Crystal	Case	Theory	Remark	ΔE_max of the proposed path (covered − clean surface, gas-phase reference) [eV]
reaction IrCp(CO)2* → Ir(CO)2* + (Cp)* on Ir(211) precovered with 7.7 O per nm²	slab area 1.82 × 10⁻¹⁴ cm² per cell	RPBE//rev-vdW-DF2	the barrier may be too high, as the path starts above the reactants' lowest state; no saddle was found on the path; the clean surface's value is doubtful	3.97